Simulation summary

| formula | space group | case | method | remark | E_ads(H) from RPBE [eV] |
|---|---|---|---|---|---|
| TiNi5Te2 | I4/mmm | (001) surface | RPBE | - | 0.39 |
| Zr2CN | P63/mmc | - | RPBE | −1.26 eV on another face | -0.65 |